Calculated properties

harmonic transition-state theory on r2SCAN+rVV10//rev-vdW-DF2 gives the reaction Ru(MeCp)2* + H* → Ru(MeCp)* + MeCpH* on Ru(0001) (MeCpH: 1-methylcyclopentadiene) (remark: the same calculation in rev-vdW-DF2 missed its lab check on barriers; the path may rise further; only an estimate, as no saddle converged) a lg(kf/s⁻¹) at 200 °C, site-normalised, unit coverages of -1.5, a lg(kf/s⁻¹) at 300 °C, site-normalised, unit coverages of 1.1, a lg(kf/s⁻¹) at 400 °C, site-normalised, unit coverages of 2.9 and a log10 kb (s⁻¹ per site, unit coverages) at 300 °C of -12.9.
harmonic transition-state theory on RPBE//rev-vdW-DF2 predicts that the reaction Mo(PhEt)2* → Mo(PhEt)* + PhEt* on Mo(110) precovered with 4.6 H per nm² (1.75 nm² cell, PhEt: ethylbenzene) (remark: the path may rise further; only an estimate, as no saddle converged; may be too fast, as any rise to the separated fragments isn't counted; the reactant is unbound in this method, so this means little) has a log10(kf/s⁻¹) at 200 °C of 1.8, a log10(kf/s⁻¹) at 300 °C of 3.6 and a log10(kf/s⁻¹) at 400 °C of 4.8.